DFT results

Q: What does ωB97M-V/SMD//B3LYP-D4 with 12 explicit outer waters and a learned potential's vibrations give for the aqueous conversion of [Sn(NH3)3(H2O)2]²⁺ (square pyramidal, singlet) to [Sn(NH3)3(H2O)]²⁺ (seesaw, singlet) (balanced by liquid water) (remark: not checked against measurements; unsure by about 10 kJ/mol)?
A: The standard Gibbs energy change at 25 °C is 11.0 kJ/mol.

Task: estimate the r2SCAN+rVV10 result for the antipolar Pbca phase of ZrO2 with Gd substituted on 6.25% of the cation sites and 1.56% of the O sites vacant for charge compensation (lattice-matched to the polar phase's (111) plane under +3% biaxial strain, own minimum-energy orientation, cation disorder from a single Zr30Gd2O63 SQS).
Answer: volume per cation site 35.27 Å³ and mean in-plane stress (positive if tensile) 8.6 GPa

Q: What does r2SCAN+rVV10 give for a substrate-free Hf0.5Zr0.5O2 film 8 cation layers thick, cut parallel to the (-101) plane of the monoclinic P21/c crystal (3 HF adsorbed on each side of the slab per 35 Å² cell, alternating Hf and Zr cation planes) (remark: not checked against measurements)?
A: The change from the bulk in the spacing between cation layers 1 and 2 (counted from the surface, mean of both faces) is -0.1 %, the change from the bulk in the spacing between cation layers 2 and 3 (counted from the surface, mean of both faces) is 1.1 %, the change from the bulk in the spacing between cation layers 3 and 4 (counted from the surface, mean of both faces) is 0.1 % and the change from the bulk in the spacing between cation layers 4 and 5 (counted from the surface, mean of both faces) is 0.4 %.

Task: estimate the HSE06 ΔSCF on r2SCAN+rVV10 geometries result for a C atom (in C4H11O2Si; bonded to 3 H and C) of the adsorbed product of the step O-Si(nPr)(OMe)2* + H2O → O-Si(nPr)(OH)(OMe)* + MeOH (earlier: Si(nPr)(OMe)3 binds at O-H and loses OMe as MeOH) on SiO2(101) (α-cristobalite, single SiOH: 4.9 nm⁻²) (adsorption density 0.61 nm⁻²) (remark: not checked against measurements; the product may have lower forms).
Answer: core-level C 1s binding-energy shift (relative to C bonded to 3 H and C in gaseous Si(nPr)(OMe)3) -0.34 eV

Q: What does LAK + Landauer transport give for interstitially dissolved C at the 61.9° Σ17 asymmetric boundary between (1 -5 5) and (-7 -1 1) grain faces in bcc Mo (site no. 2 of 64 in order of increasing energy from a machine-learning potential, 0.71 solutes per nm²) (remark: the same calculation in r2SCAN missed its lab check on pure metals' clean boundaries)?
A: The specific resistance added to the clean boundary's is -0.008 fΩ m², the specific resistance is 1.02 fΩ m², the mean electron reflection probability (incident from the (1 -5 5) grain) is 52.8 %, the mean electron reflection probability (incident from the (-7 -1 1) grain) is 55.6 % and the Landauer conductance per area is 0.5332 ×10¹⁵ S/m².

Q: What does optB86b-vdW on r2SCAN geometries give for vacancy-mediated migration of molybdenum in Nb2N (niobium subnitride) [P-31m] (on the Nb sublattice, in a pair with one Nb vacancy) (remark: not checked against measurements)?
A: The solute-vacancy binding energy (positive if they attract) is 0.18 eV.

Q: What does B3LYP-D4/C-PCM give for In-As scission by HOAc (aqueous, InAs modeled as the cluster In(OH)2(H2O)-AsH2) (extra explicit waters: 3, etchant: 1 M, path: new group binds to the metal first) (remark: this method missed its lab check; the metal has fewer neighbors than in many solids, so may react far more easily than its film; the metal may hold too few waters; ωB97M-V's barriers on metals are below measured ones)?
A: The Gibbs energy rise at 25 °C (between the two points that set ωB97M-V's barrier) is 91.3 kJ/mol.

Task: estimate the transition-state theory on r2SCAN+rVV10 result for tricarbonyl(trimethylenemethane)ruthenium adsorbed on bare TiN(100) (1.16 nm² cell) (remark: not checked against measurements).
Answer: Arrhenius activation energy of molecular desorption (250 °C) 1.47 eV, log10 of the prefactor of molecular desorption in s⁻¹ (250 °C) 19.3, log10 of the rate constant of molecular desorption in s⁻¹ (150 °C) 1.7, log10 of the rate constant of molecular desorption in s⁻¹ (250 °C) 5.1, log10 of the rate constant of molecular desorption in s⁻¹ (350 °C) 7.4 and log10 of the rate constant of molecular desorption in s⁻¹ (450 °C) 9.0